Simulation summary

The reaction Ru(tmm)(CO)3 → Ru(tmm)(CO)2* + CO (Ru(tmm)(CO)3 = tricarbonyl(trimethylenemethane)ruthenium) at a full inhibitor layer of butylphosphonic acid (bound by BuPO3H2 + OH* → PC4H10O3* + H2O; 3.4 per nm²) on amorphous MoO$_{3}$ surface bearing 4.1 OH groups per square nanometer, a model of the native oxide on Mo metal (lateral cell area: 1.46 nm²) was studied in optB88-vdW//r2SCAN+rVV10 (remark: not checked against measurements; a structure isn't fully relaxed; one patch of a glass that a learned potential made), where its E(separated products) − E(separated reactants) equals 1.17 eV.
The reaction Ge-H* + RuCp2 → Ge-Ru(C5H5)* + CpH (RuCp2 = bis(cyclopentadienyl)ruthenium) on Si0.5Ge0.5(100)-(2×1), with one H on each dimer atom (1.22 nm² cell) was studied in rev-vdW-DF2//r2SCAN+rVV10 (remark: r2SCAN+rVV10 missed its lab check on barriers; one random arrangement of the alloy), where its activation barrier from the adsorbed state equals 1.70 eV and its saddle-point energy relative to the isolated reactants equals 1.18 eV.
Within HSE06-D3(BJ)//r2SCAN+rVV10, H2 adsorbed on a full inhibitor layer of 2,2,6,6-tetramethyl-3,5-heptanedione (enol) (bound by Hthd + OH* → C11H19O2* + H2O; 1.8 per nm²) on amorphous Al$_{2}$O$_{3}$ surface with an OH density of 7.2 nm⁻² (lateral cell area: 1.11 nm²) (remark: r2SCAN+rVV10 missed its lab check on layers' densities and losses; one patch of a glass that a learned potential made; the slab has a lower form) is found to have an energy change on adsorption of the intact molecule (negative if bound) of -0.10 eV.
The reaction [C6H5O]* + Ru(EtCp)2 → EtCp* + [C6H5O]Ru(EtCp) (Ru(EtCp)2 = bis(ethylcyclopentadienyl)ruthenium) at a full inhibitor layer of phenol (bound by phenol + OH* → C6H5O* + H2O; 4.1 per nm²) on amorphous SiO$_{2}$ surface with an OH density of 4.1 nm⁻² (surface cell area 1.45 nm², p = 10 Pa) was studied in transition-state theory on rev-vdW-DF2//r2SCAN+rVV10 (remark: not checked against measurements; from a constrained structure, not a true saddle; one patch of a glass that a learned potential made; the slab has a lower form; with estimated vibrations), where its activation energy of the reaction from the adsorbed state, from the local Arrhenius slope at 250 °C equals 5.78 eV, its log10[k(250 °C)/s⁻¹] for the adsorbed precursor state reacting equals -44.6 and its log10 of the reactive uptake coefficient at 250 °C equals -56.2.
Within r2SCAN+rVV10, the reaction O-H* + Hf(NEtMe)4 → O-Hf(NEtMe)3* + HNEtMe (Hf(NEtMe)4 = tetrakis(ethylmethylamido)hafnium) on amorphous HfO$_{2}$ surface with an OH density of 6.7 nm⁻² (lateral cell area: 1.19 nm²) (remark: one patch of a glass that a learned potential made) is found to have a lower bound on the saddle-point imaginary frequency of 341 cm-1 and a zero-point correction to the activation energy measured from the separated reactants of 0.07 eV.
Within optB88-vdW//r2SCAN+rVV10, the reaction CoCp(CO)2 → Co(C5H5)(CO)* + CO* (CoCp(CO)2 = dicarbonyl(cyclopentadienyl)cobalt) at a full inhibitor layer of aniline (bound by aniline → C6H6N* + ½ H2; 5.4 per nm²), less one molecule per cell, on clean Cu(111) surface (lateral cell area: 1.48 nm²) (remark: not checked against measurements) is found to have an energy change of reaction from isolated reactants to adsorbed products of 1.65 eV.
Within transition-state theory on r2SCAN+rVV10, tetrakis(dimethylamido)hafnium adsorbed on a full inhibitor layer of pentanenitrile (bound by BuCN → C5H8N* + ½ H2; 2.5 per nm²) on clean Ru(0001) surface (surface cell area 1.57 nm², p = 10 Pa) (remark: not checked against measurements; with estimated vibrations) is found to have a lg θ$_{eq}$ for molecular adsorption at 250 °C, with no reactions considered of -7.7.
Within transition-state theory on optB88-vdW//r2SCAN+rVV10, the reaction O-H* + MoCl5 → O-MoCl4* + HCl on Si(100)-(2×1), with one OH and one H on each dimer, and every OH on the same side of the row (1.18 nm² cell, gas at 10 Pa) (remark: r2SCAN+rVV10 missed its lab check on sticking probabilities; a lower, reacted state exists; other bonds change too) is found to have a common logarithm of the rate coefficient for the reverse process (per second) at 250 °C of 11.4 and a log10 of the reactive uptake coefficient at 250 °C of 0.0.
The reaction MoF6 → MoF6* (between the inhibitors) at a full inhibitor layer of ethanol (bound by EtOH → C2H5O* + ½ H2; 6.7 per nm²) on bare W(110) (1.48 nm² cell) was studied in r2SCAN+rVV10 (remark: not checked against measurements; the adsorbed precursor is ionized, so this holds only at about one per cell; the top may be a constrained point on the way into the layer), where its activation barrier from the adsorbed state equals 0.66 eV.
Within transition-state theory on optB88-vdW//r2SCAN+rVV10, the reaction [C2H5O]* + Ru(chd)(CO)3 → [C2H5O]Ru(chd)(CO)2* + CO (Ru(chd)(CO)3 = tricarbonyl(1,3-cyclohexadiene)ruthenium) at a full inhibitor layer of ethanol (bound by EtOH → C2H5O* + ½ H2; 6.7 per nm²), less one molecule per cell, on clean TiN(100) surface (surface cell area 1.78 nm², p = 10 Pa) (remark: not checked against measurements; from a constrained structure, not a true saddle; the final products' energy is unknown; with estimated vibrations) is found to have a log10 of the net rate per site in s⁻¹ at 150 °C, ignoring competing reactions of -38.0, a log10 of the net rate per site in s⁻¹ at 250 °C, ignoring competing reactions of -31.3 and a log10 of the net rate per site in s⁻¹ at 350 °C, ignoring competing reactions of -26.7.
Bis(acetylacetonato)dicarbonylruthenium adsorbed on hydroxylated monoclinic ZrO$_{2}$(-111) with 4.5 bridging OH nm⁻² (lateral cell area: 1.33 nm²) was studied in transition-state theory on HSE06-D3(BJ)//r2SCAN+rVV10 (remark: not checked against measurements; crowded by its periodic images; includes a rearrangement of the surface; the adsorbed molecule has a nearly broken bond), where its Arrhenius activation energy of molecular desorption at 250 °C equals 2.23 eV, its log10 of the first-order rate constant for molecular desorption in s⁻¹ at 150 °C equals -5.2, its log10 of the first-order rate constant for molecular desorption in s⁻¹ at 250 °C equals -0.1, its log10 of the first-order rate constant for molecular desorption in s⁻¹ at 350 °C equals 3.4 and its log10 of the first-order rate constant for molecular desorption in s⁻¹ at 450 °C equals 5.8.
Bis(cyclopentadienyl)ruthenium adsorbed on hydroxylated rutile SnO$_{2}$(110), with 4.7 terminal OH and 4.7 bridging OH per nm² (lateral cell area: 1.29 nm²) was studied in transition-state theory on r2SCAN+rVV10 (remark: not checked against measurements; an electron probably moves on adsorption; sensitive to the slab's thickness), where its Arrhenius activation energy of molecular desorption at 250 °C equals 0.59 eV, its lg(A/s⁻¹) for desorption of the undissociated molecule, T = 250 °C equals 16.4, its log10 of the first-order rate constant for molecular desorption in s⁻¹ at 150 °C equals 9.4, its log10 of the first-order rate constant for molecular desorption in s⁻¹ at 250 °C equals 10.7, its log10 of the first-order rate constant for molecular desorption in s⁻¹ at 350 °C equals 11.6 and its log10 of the first-order rate constant for molecular desorption in s⁻¹ at 450 °C equals 12.2.
Within transition-state theory on optB88-vdW//r2SCAN+rVV10, the reaction Co(CO)3(NO) → Co(CO)3* + NO* on bare Co(0001) (0.84 nm² cell, gas at 10 Pa) (remark: r2SCAN+rVV10 missed its lab check on sticking probabilities; with estimated vibrations) is found to have a log10[k(250 °C)/s⁻¹] for the adsorbed precursor state reacting of 9.3.
Within rev-vdW-DF2//r2SCAN+rVV10, the reaction Mo(CO)6 → Mo(CO)5* + CO at a full inhibitor layer of octylphosphonic acid (bound by OctPO3H2 + NH2* → PC8H18O3* + NH3; 4.3 per nm²) on a-Si$_{3}$N$_{4}$ slab terminated by NH$_{2}$ (4.3 nm⁻²) and NH (4.3 nm⁻²) (lateral cell area: 1.16 nm²) (remark: not checked against measurements; from a constrained structure, not a true saddle; its edge-sharing tetrahedra may be unusually reactive; one patch of a glass that a learned potential made; other bonds change too; the slab has a lower form) is found to have a saddle-point energy relative to the isolated reactants of 8.56 eV, an activation barrier from the adsorbed state of 8.95 eV and a transition-state energy difference between the inhibited and uninhibited surfaces (inhibited − uninhibited, each at its best site) of 7.89 eV.
The reaction Ru(cymene)(chd) → C16H21Ru* + H* (by C-H scission, and then H2O leaves to the gas, taking the surface's OH with it; Ru(cymene)(chd) = (1,3-cyclohexadiene)(p-cymene)ruthenium) on Cu$_{2}$O(100) slab with 5.6 bridge-bonded OH per nm² (native Cu oxide model) (lateral cell area: 1.43 nm²) was studied in HSE06-D3(BJ)//r2SCAN+rVV10 (remark: not checked against measurements; the gaseous product is hardly bound there), where its energy change of reaction from isolated reactants to adsorbed products equals 0.15 eV.
The reaction O-H* + MoCl5 → O-MoCl4* + HCl at a full inhibitor layer of ethanol (bound by EtOH + OH* → C2H5O* + H2O; 3.4 per nm²), less one molecule per cell, on amorphous WO3 with 4.1 OH per nm² (a model of tungsten's native oxide) (1.46 nm² cell, gas at 10 Pa) was studied in transition-state theory on r2SCAN+rVV10 (remark: not checked against measurements; a lower path may exist; from a constrained structure, not a true saddle; one patch of a glass that a learned potential made; the products lie above the transition state; with estimated vibrations), where its log10 of the net rate per site in s⁻¹ at 250 °C, ignoring competing reactions equals -4.2, its log10 of the net rate per site in s⁻¹ at 400 °C, ignoring competing reactions equals -2.7 and its log10 of the net rate per site in s⁻¹ at 550 °C, ignoring competing reactions equals -1.9.
The reaction Si-H* + Hf(MeCp)2Me(OMe) → Si-Me* + HfH(MeCp)2(OMe) (Hf(MeCp)2Me(OMe) = methoxo(methyl)bis(methylcyclopentadienyl)hafnium) on H-passivated 4H-SiC(0001) with one H atom per top-layer Si (surface cell area 0.98 nm², p = 10 Pa) was studied in transition-state theory on rev-vdW-DF2//r2SCAN+rVV10 (remark: this method missed its lab check on sticking probabilities; a lower path may exist; on the hexagonally stacked one of this polytype's two terraces; with estimated vibrations), where its log10[k(250 °C)/s⁻¹] for the adsorbed precursor state reacting equals -14.3.
Within optB88-vdW//r2SCAN+rVV10, the reaction Mo(CO)3(cht·H)* + H2 → MoH(CO)3(cht·H)* + H* (with that H on an atom that held the fragment) on amorphous TiO2 with 4.1 OH per nm², carrying the product of O-H* + Mo(cht)(CO)3 → O-Mo(CO)3(cht·H)* (1.46 nm² cell) (remark: not checked against measurements; one patch of a glass that a learned potential made) is found to have an energy change of reaction from isolated reactants to adsorbed products of 0.28 eV.
Within rev-vdW-DF2//r2SCAN+rVV10, MoOF4 adsorbed on a full inhibitor layer of acetic acid (bound by AcOH → C2H3O* + O* + ½ H2; 3.9 per nm²) on clean Mo(110) surface (lateral cell area: 1.54 nm²) (remark: not checked against measurements) is found to have an energy change on adsorption of the intact molecule (negative if bound) of -1.36 eV.